First-principles data

With DFT (PBEsol), we obtain for AgAl in Pmmn a calculated band gap of 0.00 eV.